Computed values

[DFT-r2SCAN] Ca3ZnGa3 in C2/m: states at the Fermi level = 0.51 per eV per atom
[DFT-r2SCAN] La3Ni2Si4 in #12: states at the Fermi level = 0.58 per eV per atom
[r²SCAN+U] Mn4O7F in #1: states at the Fermi level = 0.031 per eV per atom
[DFT-r2SCAN] Sc4RhBi in #11: states at the Fermi level = 0.65 per eV per atom